Computed values

amorphous In-Ga oxide (In:Ga = 1:5), O vacancy (charge +1; the missing O was bonded to 3 Ga; nearest metals Ga at 1.9 Å, Ga at 2.0 Å, Ga at 2.4 Å, Ga at 2.9 Å and In at 3.7 Å) by HSE06 (remark: not checked against measurements; a learned potential made the glass) → excess energy over the mean of the next higher and next lower charge states (positive means never the ground state) 1.62 eV
amorphous-phase Ga2O3, interstitial H (charge 0; as unbonded H; nearest metals Ga at 2.4 Å, Ga at 2.7 Å, Ga at 2.8 Å, Ga at 2.9 Å and Ga at 3.0 Å) by HSE06 (remark: not checked against measurements; a learned potential made the glass) → E(q) − ½[E(q−1) + E(q+1)], positive when this form is never stable, hydride only at -1 2.04 eV